First-principles data

La4BiTe2Se in P2/m by r2SCAN+rVV10 -> states at the Fermi level per eV per atom of its element (Se 4p) 0.040
NiNTe in P21/c by r2SCAN+rVV10 -> states at the Fermi level per eV per atom of its element (Ni 3d) 0.73, states at the Fermi level per eV per atom of its element (N 2p) 0.016, states at the Fermi level per eV per atom of its element (Te 5s) 0.004, states at the Fermi level per eV per atom of its element (Te 5p) 0.55